crystal & symmetry & functional & result \\
\hline
AuBa$_{2}$Sn$_{2}$ & #12 & r²SCAN & Re(ε) at 633 nm 5.6; optical dielectric constant (imaginary part, 633 nm) 15 \\
AlBiO$_{6}$Te & #149 & r²SCAN & bismuth electric field gradient (V$_{zz}$) -11.3 ×10²¹ V/m²; electric field gradient asymmetry η at the bismuth nucleus 0.00; Bi quadrupolar coupling magnitude 115 MHz; highest Bi NQR frequency 19.1 MHz; aluminum electric field gradient (V$_{zz}$) 0.49 ×10²¹ V/m²; electric field gradient asymmetry η at the aluminum nucleus 0.00 \\